Calculated properties

Calculations on K7AsTeS (P63mc) with r²SCAN+rVV10 yield a ΔHf of -0.90 eV atom⁻¹.
With r²SCAN+rVV10, we obtain for K4MgO3 (P-1) a ΔHf of -1.66 eV atom⁻¹.
Calculations on ordered Mg0.8Cd0.2Te (P21) with r²SCAN+rVV10 yield a ΔHf of -0.93 eV atom⁻¹.
With DFT-r2SCAN, we obtain for C54-titanium disilicide a ΔHf of -0.52 eV atom⁻¹. In the lab, it shows a formation enthalpy of -42.9 kcal/mol, or -0.62 eV/atom (orthorhombic).
Calculations on MoSi (P4/nmm) with DFT-r2SCAN yield a ΔHf of -0.37 eV atom⁻¹.
With r²SCAN+rVV10, we obtain for GdHfW3(N2)(N3)23 (P1) a ΔHf of 0.41 eV atom⁻¹.
Calculations on Al2SnSe4 (Cccm) with r²SCAN+rVV10 yield a ΔHf of -0.83 eV atom⁻¹.
With r²SCAN+rVV10, we obtain for Al2Te2Se (Cc) a ΔHf of -0.66 eV atom⁻¹.
With r²SCAN+rVV10, we obtain for CsH2S3 (P1) a ΔHf of -0.51 eV atom⁻¹.
With r²SCAN-L, we obtain for Ru2GaAlGe (I4mm) a ΔHf of -0.41 eV atom⁻¹.
With DFT-r2SCAN, we obtain for ordered Ge0.2Si0.8P (P42/m) a ΔHf of -0.12 eV atom⁻¹.
Calculations on Cu2HgSnTe2S2 (C2) with r²SCAN+rVV10 yield a ΔHf of -0.26 eV atom⁻¹.